First-principles data

Task: estimate the r²SCAN result for the Si–Cu complex (Si_Hf–Cu_i) in monoclinic hafnia (P2_1/c, no. 14) (charge -1) (remark: such values missed their lab check, which had only other elements).
Answer: initial-state Hf 4f binding-energy shift from the perfect crystal (one atom 3.1 Å from the defect's centre) -0.31 eV, initial-state Hf 4f binding-energy shift from the perfect crystal (one atom 3.2 Å from the defect's centre) -0.33 eV, initial-state Hf 4f binding-energy shift from the perfect crystal (one atom 3.3 Å from the defect's centre) -0.24 eV, initial-state Hf 4f binding-energy shift from the perfect crystal (one atom 3.4 Å from the defect's centre) -0.35 eV, initial-state Hf 4f binding-energy shift from the perfect crystal (one atom 3.8 Å from the defect's centre) -0.01 eV and initial-state Hf 4f binding-energy shift from the perfect crystal (mean over 2 atoms 4.1 Å from the defect's centre) -0.41 eV